Calculated properties

Within r2SCAN, the amorphous Al2O3/Sr3Al interface (remark: a learned potential made the glass; this method failed a lab check: effective work function on HfO₂) is found to have a Φ_m,eff of 3.256 eV.
Within r2SCAN, the amorphous HfSiO4/crystalline Zr interface, interfacial oxygen 2 nm⁻² (remark: a learned potential made the glass; this method failed its lab check) is found to have a Φ_m,eff of 3.915 eV.